{"compound": "Ni₇PdSb₄Zr₄", "space_group": "P6̄m2", "system": "near pair", "method": "DFT (r2SCAN)", "shortest distance between the two Pd atoms [Å]": 2.697}
{"compound": "C₄Mg₇Pd", "space_group": "Amm2", "system": "intermediate pair", "method": "DFT (r2SCAN)", "shortest distance between the two Pd atoms [Å]": 3.724}
{"compound": "B₄Co₉P₂Pd", "space_group": "Cmme", "system": "intermediate pair", "method": "DFT (r2SCAN)", "shortest distance between the two Pd atoms [Å]": 3.810}
{"compound": "BiPdPt₈Sc₂", "space_group": "I4/mmm", "system": "distant dopant pair", "method": "DFT (r2SCAN)", "shortest distance between the two Pd atoms [Å]": 5.655}